First-principles data

Within r2SCAN+rVV10, the band of the antisymmetric Hf-Cl stretch of Cl bonded to Hf (mixed with the torsion of OH bonded to Si; one mode per cell) at the reacting site before the step O-HfCl3* + N2H4 → O-HfCl2(NHNH2)* + HCl (earlier: HfCl4 binds at O-H and loses Cl as HCl) on hydroxylated (101) face of α-cristobalite SiO2 with 4.9 OH nm⁻² present as single silanols (1.6 nm² cell) (remark: not checked against measurements; less sure, as it couples to atoms that were held) is found to have a surface-normal component of the infrared intensity per cell of 3.8 km/mol.

The band of the Ge-H stretch of GeH bonded to Ge and two Si (one mode per cell) at the reacting site after the step PH3(g) → PH2* + H* (at the two atoms of one dimer (bare Ge and bare Ge)) on clean Si(001)-2×1 (2.4 nm² cell) was studied in PBEsol (remark: not checked against measurements; the product may have lower forms; rough, from few k-points), where its per-cell infrared absorption intensity summed over x and y in the surface plane equals 51 km/mol.